Computed values

Task: estimate the DFT (r2SCAN) result for cleavage fracture on (111) planes in cubic CuZn (space group Pm3̄m) (interlayer spacing 0.84 Å at the cut, Zn termination on one face and Cu on the other).
Answer: decohesion stress at 1.4 Å opening without atomic relaxation 13.6 GPa, decohesion stress at 1.9 Å opening without atomic relaxation 8.85 GPa, decohesion stress at 2.6 Å opening without atomic relaxation 4.24 GPa and decohesion stress at 3.6 Å opening without atomic relaxation 1.21 GPa

Task: estimate the rev-vdW-DF2 result for SiH₃N(C(CH₃)(NCH(CH₃)₂))(CH(CH₃)₂)* → SiH₂N(C(CH₃)(NCH(CH₃)₂))(CH(CH₃)₂)* + H* on Co(0001) (remark: not checked against measurements; a lower, chelated state may have been missed).
Answer: reaction energy for separately adsorbed reactants and products -2.38 eV

Task: estimate the r2SCAN+rVV10 result for the reaction Al-N + NH3 → Al-NH2 + H-N of one molecule with one Al-N bond in Al₃O₃N (amorphous) (at a representative 1.92 Å Al–N bond, with the attacked Al coordinated by 2 O and 2 N, and the leaving N by 4 Al at 100°, 101° and 113° to that bond) (remark: a learned potential made the glass; other bonds change too; rough, as the saddle's unstable mode wasn't resolved; includes a lasting rearrangement of the glass).
Answer: ZPE(TS) − ZPE(free gas) − ZPE(empty glass) 0.06 eV

Q: What does hybrid DFT (HSE06) give for Mg_Hf–Si_Hf in m-HfO₂ (charge -1, spin 1/2, about C1 symmetry, nucleus: O with 1 Si at 1.72 Å and 1 Hf at 2.20 Å, with the most spin) (remark: this charge is never the stable one)?
A: The ¹⁷O HFC principal value Aii (lowest in magnitude) is 18.6 MHz, the intermediate-magnitude principal value of the ¹⁷O hyperfine tensor is 19.1 MHz, the ¹⁷O principal hyperfine coupling constant (largest in magnitude) is -244 MHz and the core correction A1c to the ¹⁷O Fermi-contact hyperfine coupling is 75.0 MHz.

Task: estimate the r2SCAN+rVV10 result for the ligand transfer F* + TiCl4 → Cl* + TiFCl3, which hands Cl to a top Zr atom (originally bonded to 6 F) on β-ZrF₄ (1̄11) facet (cell area 1.80 nm²).
Answer: interatomic Cl-Zr distance in the activated complex (bond made by the reaction) 2.40 Å, interatomic Ti-F distance in the activated complex (bond made by the reaction) 1.82 Å, Ti-Cl separation at the saddle point (bond broken in the reaction) 3.29 Å, F-Zr separation at the saddle point (bond broken in the reaction) 2.31 Å and lower bound on the imaginary frequency of the first-order saddle point 17 1/cm

Q: What does ωB97M-V//r2SCAN+rVV10 give for the reaction O-AlEt2* + OH → O-AlEt(OH)* + Et (ligand's substitution by a radical; following O-H* + AlEt3 → O-AlEt2* + C2H6; the grafted Al is bonded to one O and one OH of the surface) on α-cristobalite SiO₂(101) terminated by 4.9 non-geminal single silanol groups per nm² (surface supercell of 1.63 nm²) (remark: not checked against measurements)?
A: The energy of the transition state above the separated reactants is -2.47 eV, the Ea,rev (from adsorbed products) is 0.21 eV and the overall reaction barrier, maximum energy rise from any state to a subsequent state, including product desorption is 0.33 eV.

Q: What does HSE06 at r2SCAN's lattice give for As on Si's site next to Mg on Si's site in 4H-SiC (space group P63mc) (4H polytype, charge -1, C1 symmetry, local vibrational mode: the highest of 5, mostly of atoms other than the defect's Mg) (remark: the structure may be metastable in r2SCAN; may lie within the host's longitudinal optical band)?
A: The harmonic vibrational frequency is 977 1/cm.

Task: estimate the PBE0-D3(BJ) on r2SCAN+rVV10 geometries result for the reaction Ge-S + H2S → Ge-SH + H-S of one molecule with one Ge-S bond in amorphous GeS2 (at one 2.26 Å bond picked as typical, with the attacked Ge bonded to 4 S, and the leaving S to 2 Ge at an angle of 82° to the bond) (remark: a learned potential made the glass).
Answer: theoretical Eg (Γ point, unreacted cell without the molecule) 3.29 eV, theoretical zone-centre energy gap of the cell before the neighbouring molecule reacts 3.29 eV, theoretical Γ-point band gap of the cell at the transition state 3.32 eV and theoretical Γ-point electronic gap of the cell in the reaction's final state 3.32 eV

Q: What does r2SCAN+rVV10//rev-vdW-DF2 give for the reaction Ni(acac)2(g) + SiH4(g) → NiSi(s) + 2 Hacac(g) + H2(g) (Hacac: acetylacetone (enol), acac: acetylacetonate) (remark: this method missed its lab check, putting depositions too far uphill)?
A: The reaction energy (electronic) is -1.51 eV, the free energy change of the reaction at 200 °C, 1 bar of each gas is -2.19 eV, the free energy change of the reaction at 300 °C, 1 bar of each gas is -2.34 eV and the free energy change of the reaction at 400 °C, 1 bar of each gas is -2.49 eV.

Q: What does r2SCAN+rVV10 give for Ru substituting for Ti at the coincidence interface of C54 TiSi2(001) with two sheets of graphene (one solute atom per 0.59 nm², matched at 1:4 surface cells, rotated by 0.1°, graphene strained by -2.8% and -3.4%, with a the shortest axis and c the longest) (remark: the same calculation in r2SCAN missed its lab check; an idealized interface, with no sites tried inside the graphene; the fracture surfaces are metastable)?
A: The free-surface minus interface segregation energy per solute atom (Rice-Wang, negative = embrittling), with the solute on the TiSi₂ fracture surface is -0.17 eV and the solute-induced change in the work of separation per unit area, with the solute left on the TiSi₂ fracture surface is -0.05 J m-2.

Q: What does HSE06 + transition-state theory with a kT/h prefactor give for a Si3≡C• dangling bond near the SiO₂/4H-SiC polar-face interfaces, model 3 (0.8 Å into the 4H-SiC from interface 2, the C face, (000-1), of 4H-SiC against SiO2, total charge +1, reaction: C-H + H in a bond of the channel → bare C + H2) (remark: one path at one site in one model; the bonds that change differ from those named; this method missed its lab check)?
A: The common logarithm of the forward rate coefficient in s⁻¹, with zero-point correction, at 125 °C is -15.0, the common logarithm of the forward rate coefficient in s⁻¹, with zero-point correction, at 400 °C is -3.4, the log10 of the ZPE-corrected reverse rate constant in s⁻¹ at 125 °C is 10.8 and the log10 of the ZPE-corrected reverse rate constant in s⁻¹ at 400 °C is 11.9.

Q: What does harmonic transition-state theory on RPBE//rev-vdW-DF2 give for the dissociation of adsorbed MoO₂I₂ into adsorbed MoO₂I and I on H-precovered Mo(110) (10.7 H atoms per nm²) (A = 1.12 nm²) (remark: may be too fast, as any rise to the separated fragments isn't counted)?
A: The decadic logarithm of the reactive sticking coefficient at 300 °C in the absence of blocking by the layer is 0.0.

Q: What does rev-vdW-DF2 give for a bilayer of GaSe-type Ga2SSe (Se-Ga-Ga-S from the bottom) on GaSe in AbbA CaaC stacking (stacking notation starts at the bottom, capitals mark anions, common in-plane lattice imposed on the layers) (remark: not checked against measurements; sensitive to the choice of valence shells)?
A: The energy difference ΔE from the AbbA BccB stacking order is -0.39 meV per unit cell and the vertical separation between the closest atomic planes of neighboring layers is 3.232 Å.

Q: What does HISS give for W on Ga's site near the interface of amorphous Al2O3 on β-Ga2O3(-201) (7.0 Å into the β-Ga2O3 from interface 1) (remark: one site in one model)?
A: The Fermi-level position of the +3/+2 charge-state crossover above the β-Ga₂O₃ VBM is 2.25 eV, the Fermi-level position of the +2/+1 charge-state crossover above the β-Ga₂O₃ VBM is 3.41 eV and the Fermi-level position of the +1/0 charge-state crossover above the β-Ga₂O₃ VBM is 4.61 eV.

Q: What does PBEsol on rescaled r2SCAN geometries give for a self-supporting film (orientation (010), thickness 2.93 nm) of orthorhombic TiSi₂ (space group Cmcm) (slab of 21 atomic planes cleaved to leave Si 1.99 Å above the underlying Ti plane on each face, conduction along [001] at 300 K) (remark: not checked against measurements)?
A: The ballistic Landauer conductance per width is 16.6 G₀/nm, the ballistic electrical conductance divided by cross-section area is 0.442 ×10¹⁵ S/m², the ballistic conductance per area normalized to the bulk value is 1.15 and the σ/σ_bulk (same constant τ) is 1.00.

Task: estimate the HSE06 on r2SCAN geometries result for a Ga atom (bonded to 4 O; 3.57 Å from the defect) at an O vacancy with one H 3.6 Å away (charge -1; as H on metal; the missing O was bonded to 2 In and 1 Zn; the metals nearest to the vacant site are Zn at 1.4 Å, Ga at 1.5 Å, In at 2.4 Å, Zn at 2.9 Å and Zn at 3.5 Å) in InGaZnO₄ (amorphous, quench rate = 3 K/ps) (remark: such values missed their lab check; a learned potential made the glass; metals trap two of the electrons, and in HSE06 such forms are almost never as stable as charge +1).
Answer: ⁷¹Ga quadrupolar coupling constant C_Q -29.9 MHz